First-principles data

| Formula | Space group | Case | Method | Result |
|---|---|---|---|---|
| Mg₂CdTeSe₂ | Cmc2₁ | absolute temperature 300 K | r2SCAN+rVV10 | cubic forces at classical thermal displacements percent of harmonic 23; four phonon percent of heat carrying phonons scattering 15; tunnelling percent of conductivity 2 |
| BaSr₃Zr₄O₁₂ | Pm | absolute temperature 300 K | DFT (r2SCAN) | cubic forces at classical thermal displacements percent of harmonic 14; four phonon percent of heat carrying phonons scattering 13; tunnelling percent of conductivity 26 |
| Ba₂HfTiN₄ | P4mm | absolute temperature 300 K | DFT (r2SCAN) | cubic forces at classical thermal displacements percent of harmonic 14; four phonon percent of heat carrying phonons scattering 8; tunnelling percent of conductivity 3 |
| Sr2TeSe | R-3m | at 600 K | r2SCAN+rVV10 | cubic forces at classical thermal displacements percent of harmonic 26; four phonon percent of heat carrying phonons scattering 23; tunnelling percent of conductivity 4 |
| Cu₃VSe₂S₂ | Cmm2 | absolute temperature 300 K | DFT (r2SCAN) | cubic forces at classical thermal displacements percent of harmonic 20; four phonon percent of heat carrying phonons scattering 13; tunnelling percent of conductivity 0.00 |
| BaMnO₂Se | Cmcm | absolute temperature 600 K | DFT (r2SCAN) | cubic forces at classical thermal displacements percent of harmonic 24; four phonon percent of heat carrying phonons scattering 16; tunnelling percent of conductivity 8 |
| RhNbO₄ | P2/c | absolute temperature 600 K | DFT (r2SCAN) | cubic forces at classical thermal displacements percent of harmonic 20; four phonon percent of heat carrying phonons scattering 9; tunnelling percent of conductivity 10 |
| RuGa2 | Fddd | at 600 K | DFT (r2SCAN) | cubic forces at classical thermal displacements percent of harmonic 20; four phonon percent of heat carrying phonons scattering 14; tunnelling percent of conductivity 9 |
| Zn₂Cr₃O₈ | P6₃mc | absolute temperature 600 K | r2SCAN+U | cubic forces at classical thermal displacements percent of harmonic 21; four phonon percent of heat carrying phonons scattering 11; tunnelling percent of conductivity 19 |
| Sr4HfO6 | R-3c | at 300 K | DFT (r2SCAN) | cubic forces at classical thermal displacements percent of harmonic 16; four phonon percent of heat carrying phonons scattering 8; tunnelling percent of conductivity 15 |
| antiperovskite Sr3SbN | Pm-3m | at 300 K | r2SCAN+rVV10 | cubic forces at classical thermal displacements percent of harmonic 15; four phonon percent of heat carrying phonons scattering 15; tunnelling percent of conductivity 7 |
| Ba₂YCu₅S₆ | C2/m | absolute temperature 300 K | DFT (r2SCAN) | cubic forces at classical thermal displacements percent of harmonic 24; four phonon percent of heat carrying phonons scattering 11; tunnelling percent of conductivity 15 |
| Zn₂AuGaTe₄ | I4̄2m | absolute temperature 300 K | r2SCAN+rVV10 | cubic forces at classical thermal displacements percent of harmonic 22; four phonon percent of heat carrying phonons scattering 28; tunnelling percent of conductivity 6 |
| CaCTeO5 | Pbca | at 600 K | DFT (r2SCAN) | cubic forces at classical thermal displacements percent of harmonic 19; four phonon percent of heat carrying phonons scattering 20; tunnelling percent of conductivity 49 |
| 2H-MoS2 | P63/mmc | at 300 K | r2SCAN+rVV10 | cubic forces at classical thermal displacements percent of harmonic 11; four phonon percent of heat carrying phonons scattering 2; tunnelling percent of conductivity 0.00 |
| Na₃Li₃Cr₂F₁₂ garnet | - | absolute temperature 300 K | r2SCAN+U | cubic forces at classical thermal displacements percent of harmonic 20; four phonon percent of heat carrying phonons scattering 12; tunnelling percent of conductivity 43 |
| popovite (Cu₅O₂(AsO₄)₂) | - | absolute temperature 300 K | DFT (r2SCAN) | cubic forces at classical thermal displacements percent of harmonic 18; four phonon percent of heat carrying phonons scattering 27; tunnelling percent of conductivity 21 |
| OsSbTe | P2₁/c | absolute temperature 300 K | DFT (r2SCAN) | cubic forces at classical thermal displacements percent of harmonic 11; four phonon percent of heat carrying phonons scattering 4; tunnelling percent of conductivity 0.00 |
| Mn2InTaO6 | R3 | at 300 K | r2SCAN+U | cubic forces at classical thermal displacements percent of harmonic 16; four phonon percent of heat carrying phonons scattering 8; tunnelling percent of conductivity 8 |
| BaAl₂P₂ | P2₁/c | absolute temperature 300 K | DFT (r2SCAN) | cubic forces at classical thermal displacements percent of harmonic 19; four phonon percent of heat carrying phonons scattering 4; tunnelling percent of conductivity 5 |
| ZnBeS₂ | Pna2₁ | absolute temperature 600 K | DFT (r2SCAN) | cubic forces at classical thermal displacements percent of harmonic 25; four phonon percent of heat carrying phonons scattering 12; tunnelling percent of conductivity 3 |
| distrontium cerium oxide | Pbam | absolute temperature 300 K | DFT (r2SCAN) | cubic forces at classical thermal displacements percent of harmonic 16; four phonon percent of heat carrying phonons scattering 6; tunnelling percent of conductivity 5 |
| BaSb | P6̄2m | absolute temperature 300 K | r2SCAN+rVV10 | cubic forces at classical thermal displacements percent of harmonic 22; four phonon percent of heat carrying phonons scattering 6; tunnelling percent of conductivity 7 |
| epsilon-Cu₃Sn | Cmcm | absolute temperature 300 K | DFT (r2SCAN) | cubic forces at classical thermal displacements percent of harmonic 23; four phonon percent of heat carrying phonons scattering 13 |
| FeU₂S₅ | C2/c | absolute temperature 600 K | DFT (r2SCAN) | cubic forces at classical thermal displacements percent of harmonic 24; four phonon percent of heat carrying phonons scattering 9; tunnelling percent of conductivity 23 |
| V2O3 | P-1 | at 300 K | r2SCAN+U | cubic forces at classical thermal displacements percent of harmonic 15; four phonon percent of heat carrying phonons scattering 3; tunnelling percent of conductivity 2 |
| titanium(II) sulfide | P6₃/mmc | absolute temperature 300 K | DFT (r2SCAN) | cubic forces at classical thermal displacements percent of harmonic 16; four phonon percent of heat carrying phonons scattering 5; tunnelling percent of conductivity 1 |
| MgTiF6 | R-3 | at 600 K | DFT (r2SCAN) | cubic forces at classical thermal displacements percent of harmonic 25; four phonon percent of heat carrying phonons scattering 31; tunnelling percent of conductivity 31 |
| chalcopyrite copper gallium ditelluride | - | absolute temperature 300 K | r2SCAN+rVV10 | cubic forces at classical thermal displacements percent of harmonic 21; four phonon percent of heat carrying phonons scattering 16; tunnelling percent of conductivity 1 |
| GdY₃O₆ | C2 | absolute temperature 300 K | DFT (r2SCAN) | cubic forces at classical thermal displacements percent of harmonic 14; four phonon percent of heat carrying phonons scattering 2; tunnelling percent of conductivity 6 |
| indium trichloride | C2/m | absolute temperature 300 K | r2SCAN+rVV10 | cubic forces at classical thermal displacements percent of harmonic 19; four phonon percent of heat carrying phonons scattering 14; tunnelling percent of conductivity 6 |
| Cu₄TiS₄ | I4̄2m | absolute temperature 600 K | DFT (r2SCAN) | cubic forces at classical thermal displacements percent of harmonic 29; four phonon percent of heat carrying phonons scattering 22; tunnelling percent of conductivity 11 |